At the PET-OMat-S (machine-learned potential) level, Zr4Si2CN [#164] shows a lowest optical phonon at the zone centre (negative if imaginary) of 74.74 cm⁻¹. At the WC level, B3 aluminium phosphide (under biaxial strain of +1.5% in the (111) plane) shows an energy relative to the unstrained cell of 5.238 meV/atom and a mean in-plane stress, positive in tension of 2.671 GPa.